rhombohedral CrFeIn$_{2}$O$_{6}$ (R3) by HSE06 -> theoretical bandgap energy 3.41 eV
(1 1 0) tetragonal Ba$_{3}$Bi$_{4}$Br$_{8}$I$_{4}$Sr$_{9}$ surface (P4/mmm) by r2SCAN -> surface formation energy 0.46 J/m2
Mg3Zn3PdO8 (R-3m) by r2SCAN -> average volume per atom 10.2 Å3/atom
NaZr2O2 (R-3m) by r2SCAN -> G-modulus 76 GPa, Young's modulus 186 GPa
(11$\bar{2}$0) trigonal AlBNP surface (P3m1) by r2SCAN -> surface formation energy 1.38 J/m2
cubic GaPtTa (F$\bar{4}$3m) by PBEsol -> bulk modulus 194 GPa
hexagonal Mg$_{47}$N$_{36}$RuZn$_{6}$ (P$\bar{6}$) by HSE06 -> theoretical bandgap energy 1.49 eV
ScAl7P8 (P3m1), (10-10) surface, against: water by band alignment (HSE06, as a correction to r²SCAN+rVV10) (remark: about 0.5 eV more on a face of like energy) -> HSE06 driving force for photocatalytic H₂ evolution at pH 7 0.21 eV
tetragonal O$_{5}$Sr$_{3}$Ti (P4/mmm) by r2SCAN -> average volume per atom 14.6 Å3/atom
hexagonal AsNaSr (P$\bar{6}$2m) by r2SCAN -> G-modulus 29 GPa, Young's modulus 69 GPa
cubic AlCuLiZn (F$\bar{4}$3m) by r2SCAN -> theoretical bandgap energy 0.00 eV
(1 1 4) tetragonal MnRu$_{2}$Sn surface (I4/mmm) by RPBE -> ΔE_O (RPBE) -0.12 eV, ΔE_N (RPBE) -0.59 eV, ΔE_N* − ΔE_O* (RPBE) -0.47 eV